{"compound": "alpha-Al2O3", "space_group": "R-3c, rhombohedral", "system": "S substitutional on O, total magnetization (μB): 1 for q = +3, 0 for q = +2, metastable minimum for q = +2", "method": "r2SCAN meta-GGA", "remark": "it has rearranged away from the named sites; one charge is never the lowest (negative U); this method missed its lab check", "transition level above valence band (+3/+2) [eV]": 1.03, "transition level below conduction band (+3/+2) [eV]": 6.12}
{"compound": "quartz (SiO2)", "space_group": "P3221, trigonal", "system": "vacancy-Mg pair (V_O–Mg_Si), lowest-energy configuration for each charge state", "method": "r2SCAN meta-GGA", "remark": "its two charges lie on unlike sites or axes; not checked against measurements", "transition level above valence band (0/-1) [eV]": 4.00, "pressure coefficient of the transition level's height above the valence band (0/-1) [meV/GPa]": 51, "pressure coefficient of the transition level's depth below the conduction band (0/-1) [meV/GPa]": 42}
{"compound": "4H-SiC", "space_group": "P63mc", "system": "S on Si's site, on the quasi-cubic site of Si, net spin 1 μB at charge +1 and 0 μB at charge 0", "method": "HSE06 hybrid DFT", "remark": "the same atoms are lower as another defect", "transition level above valence band (+1/0) [eV]": 2.20, "transition level below conduction band (+1/0) [eV]": 0.94, "observed": "SiC (4H, P63mc): defect level below the conduction band = 410 meV, or 0.41 eV (for S, donor, deeper level, assigned to cubic site, Hall effect), defect level below the conduction band = 275 meV, or 0.275 eV (for S, donor, shallower level, assigned to hexagonal site, Hall effect)"}
{"compound": "Ga on Ge's site in free-standing monolayer GeSe (puckered)", "method": "r2SCAN+rVV10 + SOC", "remark": "such values missed their lab check", "transition level above valence band (+1/0) [eV]": 0.22, "transition level below conduction band (+1/0) [eV]": 1.35, "transition level relative to the vacuum level (+1/0) [eV]": -4.75, "transition level above valence band (0/-1) [eV]": 0.86, "transition level below conduction band (0/-1) [eV]": 0.71, "transition level relative to the vacuum level (0/-1) [eV]": -4.11}
{"compound": "nitrogen substituting for oxygen in amorphous indium gallium oxide with In:Ga = 3:1", "system": "O site, first-shell In at 2.13, 2.21, 2.31 and 2.64 Å in the undefected cell", "method": "r2SCAN meta-GGA", "remark": "a learned potential made the glass; not checked against measurements, and a related check on crystals missed; one site in one model", "transition level above valence band (+1/-1) [eV]": 1.02}
{"compound": "beta-Si3N4", "system": "Ir at an interstitial site, total magnetization (μB): 1 for q = -2, 0 for q = -3, metastable minimum for q = -3", "method": "r2SCAN meta-GGA", "remark": "one charge is never the lowest (negative U); this method missed its lab check", "transition level above valence band (-2/-3) [eV]": 3.69, "transition level below conduction band (-2/-3) [eV]": 1.30}
{"compound": "Ru interstitial in a-Ta3N5", "system": "average of the lowest-energy sites of the cells", "method": "HSE06 on r2SCAN geometries", "remark": "not checked against measurements; a learned potential made the glass", "transition level above valence band (+4/+3) [eV]": 0.65, "transition level above valence band (+3/+2) [eV]": 1.01}
{"compound": "wurtzite GaN", "space_group": "P63mc", "system": "Sc on Ga's site next to a vacancy of N, net spin 0 μB at charge +3 and 1 μB at charge +2, in a metastable form at charge +3", "method": "DD-r2SCAN", "remark": "the pair isn't bound at some charges", "transition level above valence band (+3/+2) [eV]": 0.35, "transition level below conduction band (+3/+2) [eV]": 3.34}
{"compound": "free-standing 2H-MoTe2 monolayer with an adsorbed W atom", "method": "dielectric-dependent range-separated hybrid r2SCAN", "remark": "the defect holds the carrier little better than the perfect sheet does; the same atoms are lower as another defect; a charge is only barely stable; such values missed their lab check", "transition level above valence band (0/-1) [eV]": 1.79, "transition level below conduction band (0/-1) [eV]": 0.12, "transition level relative to the vacuum level (0/-1) [eV]": -3.61}
{"compound": "Be interstitial in a-SiO2", "system": "average of the lowest-energy sites of the cells", "method": "HSE06 on r2SCAN geometries", "remark": "not checked against measurements; a learned potential made the glass", "transition level above valence band (+2/0) [eV]": 3.60}
{"compound": "Pb2ZrTiO6", "space_group": "R3m, rhombohedral", "system": "W at an interstitial site", "method": "HSE06 hybrid DFT", "remark": "a lower state may be missing; spin-orbit coupling matters here, and is left out; less sure for a partly filled d or f shell; a charge may not be stable; the host's gap is unsure; this method missed its lab check", "transition level above valence band (+4/+3) [eV]": 2.42, "transition level below conduction band (+4/+3) [eV]": 1.51, "transition level above valence band (+3/+2) [eV]": 2.58, "transition level below conduction band (+3/+2) [eV]": 1.35, "transition level above valence band (+2/+1) [eV]": 2.76, "transition level below conduction band (+2/+1) [eV]": 1.17}
{"compound": "normal spinel MgAl2O4", "system": "Cl at an interstitial site", "method": "DD-RSH-CAM", "remark": "a lower state may be missing; not converged with the cell's size; the carriers may be the host's own; a charge may not be stable; the host's gap may be too wide; this method missed its lab check", "transition level above valence band (+3/+1) [eV]": 1.83, "transition level below conduction band (+3/+1) [eV]": 7.40}
{"compound": "wurtzite ZnO", "space_group": "P63mc", "system": "As on Zn's site, in its lowest form at each charge", "method": "DD-r2SCAN", "remark": "not checked against measurements", "transition level above valence band (+3/+1) [eV]": 2.12, "pressure coefficient of the transition level's height above the valence band (+3/+1) [meV/GPa]": -22, "pressure coefficient of the transition level's depth below the conduction band (+3/+1) [meV/GPa]": 38}
{"compound": "2H-WSe2", "system": "Fe substitutional on W", "method": "r2SCAN+rVV10 with HSE06 band edges", "remark": "less sure for a partly filled d or f shell; this method missed its lab check", "transition level above valence band (+1/0) [eV]": 0.33, "transition level below conduction band (+1/0) [eV]": 1.18, "transition level above valence band (0/-1) [eV]": 0.77, "transition level below conduction band (0/-1) [eV]": 0.73}
{"compound": "vacancy on an inner site of N in free-standing monolayer WSi2N4", "method": "rev-vdW-DF2", "remark": "such values missed their lab check", "transition level above valence band (-1/-2) [eV]": 2.41, "transition level below conduction band (-1/-2) [eV]": -0.33, "transition level relative to the vacuum level (-1/-2) [eV]": -2.93}
{"compound": "alpha-Sb2Te3", "system": "B substitutional on Te, 6c Wyckoff site, 3 Sb neighbors, mean distance 3.00 Å", "method": "r2SCAN+rVV10 with HSE06 band edges", "remark": "an unsure finite-size correction; spin-orbit coupling matters here, and is left out; a charge may not be stable; this method missed its lab check", "transition level above valence band (-2/-3) [eV]": 0.36, "transition level below conduction band (-2/-3) [eV]": 0.07}
{"compound": "YAl3N4", "space_group": "Cm, monoclinic", "system": "C substitutional on Al, ordered alloy, Wyckoff position 2a, coordinated by 4 N at an average distance of 1.96 Å", "method": "G0W0 from r2SCAN + r2SCAN relaxation energies", "remark": "the host's gap may be too narrow; not converged with the cell's size; not checked against measurements", "transition level above valence band (+1/-1) [eV]": 2.66}
{"compound": "Ti adatom defect in free-standing monolayer GaS", "method": "r2SCAN+rVV10 + SOC", "remark": "the same atoms are lower as another defect; an unsure charge correction; such values missed their lab check", "transition level above valence band (-1/-2) [eV]": 2.99, "transition level below conduction band (-1/-2) [eV]": -0.19, "transition level relative to the vacuum level (-1/-2) [eV]": -3.50}
{"compound": "Ag interstitial in a-As2Se3", "system": "average of the lowest-energy sites of the cells", "method": "r2SCAN meta-GGA", "remark": "not checked against measurements; a learned potential made the glass; the guest binds to a flaw of the glass in some cells", "transition level above valence band (+1/-1) [eV]": 0.70}
{"compound": "Cl on an outer site of N in free-standing monolayer MoSi2N4", "method": "HSE06 hybrid DFT", "remark": "an unsure charge correction; such values missed their lab check", "transition level above valence band (+2/0) [eV]": -0.16, "transition level below conduction band (+2/0) [eV]": 2.44, "transition level relative to the vacuum level (+2/0) [eV]": -5.95, "transition level above valence band (-1/-2) [eV]": 2.65, "transition level below conduction band (-1/-2) [eV]": -0.36, "transition level relative to the vacuum level (-1/-2) [eV]": -3.15}
{"compound": "sinoite (Si2ON2)", "system": "B substitutional on N", "method": "DD-RSH-CAM", "remark": "the host's gap may be too wide", "transition level above valence band (-1/-2) [eV]": 6.29, "transition level below conduction band (-1/-2) [eV]": 1.82}
{"compound": "interstitial O in a-InGaZnO4 at a reduced density of 5.53 g/cm³", "system": "at a site where it rests at charge 0 as a peroxide ion, with O bonded to Zn at 2.00 Å, Ga at 2.05 Å, In at 2.38 Å, and O bonded to Zn at 1.97 Å, Zn at 2.11 Å", "method": "r2SCAN meta-GGA", "remark": "a learned potential made the glass; not checked against measurements, and a related check on crystals missed; one site in one model; includes a lasting rearrangement of the glass", "transition level above valence band (0/-2) [eV]": 0.57}
{"compound": "diamond (C)", "system": "W at an interstitial site", "method": "r2SCAN with HSE06 band edges", "remark": "a lower state may be missing; not converged with the cell's size; spin-orbit coupling matters here, and is left out; less sure for a partly filled d or f shell; a charge may not be stable; an unsure finite-size correction; the host's gap may be too narrow", "transition level above valence band (+2/+1) [eV]": 0.02, "transition level below conduction band (+2/+1) [eV]": 5.28}
{"compound": "zinc-blende AlP", "space_group": "F-43m, cubic", "system": "Ta at an interstitial site", "method": "HSE06 hybrid DFT", "remark": "a lower state may be missing; spin-orbit coupling matters here, and is left out; less sure for a partly filled d or f shell; this method missed its lab check", "transition level above valence band (+2/+1) [eV]": 1.31, "transition level below conduction band (+2/+1) [eV]": 0.97, "transition level above valence band (+1/0) [eV]": 1.82, "transition level below conduction band (+1/0) [eV]": 0.46}